[DFT-r2SCAN] Hf2CoCu3Al2 in P3m1, No. 156, neutral missing cobalt atom, supercell of 32 atoms: mean outward shift of the defect site's first shell of neighbours = 0.018 Å, largest shift of a host atom = 0.100 Å
[DFT-r2SCAN] Mg4La5Al in P4/mmm, No. 123, neutral aluminum on the magnesium site (14-fold site), supercell of 40 atoms (remark: doubtful: the result may have an error that comes from the set-up or the analysis): mean outward shift of the defect site's first shell of neighbours = -0.059 Å
[DFT-r2SCAN] LaLuAl2O6 in Imm2, No. 44, neutral missing lutetium atom, supercell of 40 atoms: mean outward shift of the defect site's first shell of neighbours = 0.212 Å, largest shift of a host atom = 0.277 Å
[r2SCAN+D3(BJ)] ordered HfS0.25Se1.75 in P3m1, No. 156, neutral missing selenium atom (site 2 of 7), supercell of 36 atoms: mean outward shift of the defect site's first shell of neighbours = 0.321 Å, largest shift of a host atom = 0.345 Å
[DFT-r2SCAN] GaAl2AsSb2 in Cm, No. 8, neutral gallium on the arsenic site, supercell of 36 atoms: mean outward shift of the defect site's first shell of neighbours = 0.003 Å, largest shift of a host atom = 0.124 Å
[DFT-HSE06] KYIn2I6 in R3, No. 146, neutral missing indium atom (site 2 of 2), supercell of 30 atoms: mean outward shift of the defect site's first shell of neighbours = 0.074 Å, largest shift of a host atom = 0.933 Å
[DFT-PBEsol] In5AlAs3Sb3 in Amm2, neutral In vacancy (5-fold site), 24-atom cell: mean outward shift of the defect site's first shell of neighbours = -0.062 Å, largest shift of a host atom = 3.261 Å
[DFT-r2SCAN] PtCu2Al in P4/mmm, No. 123, neutral missing aluminum atom, supercell of 32 atoms: mean outward shift of the defect site's first shell of neighbours = -0.026 Å, largest shift of a host atom = 0.044 Å